Formula  Space group  System  measured  Functional  Ionisation energy [eV]
PbCu2O2  C2/c  (111) surface  -  DFT-r2SCAN  4.4
LiCa4B3N6  Im-3m  (100) surface  -  DFT-r2SCAN  2.4
SrAuAs  P63/mmc  (11-24) surface  -  DFT-r2SCAN  3.6
In4As3Te  I-42m  (100) surface  -  r²SCAN+rVV10  4.8
hexagonal ZnIn2S4  P-3m1  (0001) surface  -  r²SCAN+rVV10  4.9
Ba2MgO3  C2/c  (010) surface  -  DFT-r2SCAN  2.9
CoAsS  P213  (100) surface, NSP calculation  -  r²SCAN+rVV10  5.3
FeOF  P42/m  (100) surface  -  r²SCAN+U  7.7
La2Zr2O5Se2  I4/mmm  (001) surface  -  DFT-r2SCAN  6.4
ZrSnO4  P2/c  (111) surface  -  r²SCAN+rVV10  7.2
CsLiZnO2  I-4m2  (001) surface  -  r²SCAN+rVV10  1.9
rock-salt PbTe  Fm-3m  (100) surface  PbTe (Fm-3m): ionisation energy 4.9 eV (photoemission threshold)  DFT-r2SCAN  4.8
ordered Mg0.5Hg0.5O  R-3m  (01-12) surface  -  DFT-r2SCAN  6.1
SrAlSiN3  P21  (100) surface  -  DFT-r2SCAN  3.6
monazite-type CaSeO4  -  (011) surface  -  DFT-r2SCAN  7.8
Ba3CdO4  R-3c  (0001) surface  -  DFT-r2SCAN  3.1